Computed values

Ni₂FeSbO₆ in R3
functional: r2SCAN+U
formation enthalpy: -1.51 eV/atom

half-Heusler MgPtSb in F4̄3m
functional: DFT (PBEsol)
formation enthalpy: -0.70 eV/atom

Cu₂In₃ in P3̄m1
functional: DFT (r2SCAN)
formation enthalpy: 0.01 eV/atom

1T-HfSe2 in P-3m1
functional: rev-vdW-DF2
formation enthalpy: -1.34 eV/atom

CaB₂C₂ in I4/mcm
functional: r2SCAN+rVV10
formation enthalpy: -0.44 eV/atom

B1 tantalum(IV) carbide
functional: DFT (r2SCAN)
formation enthalpy: -0.67 eV/atom
measured: formation enthalpy -146.5 kJ/mol (298 K)

Th₃SnC in Cmcm
functional: DFT (r2SCAN)
formation enthalpy: -0.49 eV/atom

Mg₂HgSe₃ in Cmc2₁
functional: DFT (r2SCAN)
formation enthalpy: -1.06 eV/atom